hydroxylated monoclinic HfO<sub>2</sub>(001) surface (7.6 bridging OH/nm²), Hf atom (in ClHf; bonded to Cl, and to 4 O of the surface) of the adsorbed product of the step O-H* + (O)2HfCl2* → (O)3HfCl* + HCl (earlier: HfCl4 binds at O-H and loses Cl as HCl, then the grafted group loses Cl as HCl to another O-H), areal coverage of 0.95 per square nanometer by PBEsol ΔSCF on r2SCAN+rVV10 geometries (remark: its lab check passed, but had no case like this; its calibration, in a metal, may not carry over; the product may have lower forms; less sure for a transition metal in a compound) → BE(Hf 4f7/2) relative to E<sub>vac</sub> of the surface prior to adsorption (single-line experimental calibration) 20.71 eV